DFT results

According to r2SCAN meta-GGA, CaY2S2F4 in I4/mmm has a V/N of 15.3 Å³ per atom. According to r2SCAN+U, MoCrF₆ in R-3 has a ρ_calc of 4.23 g/cm³ and a decomposition energy ΔE_d (compound minus competing phases) of -6 meV/atom. According to HSEsol, CdAlGeN3 in P21 has a magnetic moment per atom of 0.00 μ_B/atom. At the r2SCAN meta-GGA level, LiMgTaO4 in Imma shows a magnetic moment per atom of 0.00 μ_B/atom. At the G0W0@r2SCAN level, RaZrS3 in Pm-3m shows a minimum direct gap from r²SCAN-based G₀W₀ of 1.93 eV and an offset of the smallest direct gap above the band gap in G0W0 starting from r2SCAN of 0.36 eV. According to r2SCAN meta-GGA, CoFe₃As₄ in P2₁/m has a magnetic moment per atom of 0.00 μ_B/atom. According to r2SCAN+rVV10, ordered FrI₀.₆Br₀.₂Cl₀.₂ in P4mm has a magnetic moment per atom of 0.00 μ_B/atom. At the r2SCAN+D4 level, Se₄S₄Cl₈ in I4 shows an E_form of -0.06 eV per atom.